| crystal | space group | case | method | remark | site spin magnetisation (Voronoi-cell integration) [electrons] |
|---|---|---|---|---|---|
| 4H-SiC | - | P_Si–C_Si pair, 4H polytype, charge 0, spin 1/2, on the quasi-cubic site of Si and the quasi-cubic site of Si, about C1 symmetry, nucleus: Si with 4 C at 1.88 to 1.89 Å, 2.67 Å from the atom with the most spin | DD-PBE0 on HSE06 geometries | this charge is never the stable one | 0.039 |
| monoclinic HfO2 | P21/c | Te_O, charge -1, spin 1/2, on the O site with 3 Hf at a mean 2.08 Å, about C1 symmetry, nucleus: Hf with 7 O at 2.04 to 2.28 Å, 3.03 Å from the atom with the most spin | PBEsol on HSE06 geometries | - | 0.155 |